At the r2SCAN level, TaNb3Mo2C3 (P3m1) shows a heat of formation of -0.49 eV/atom.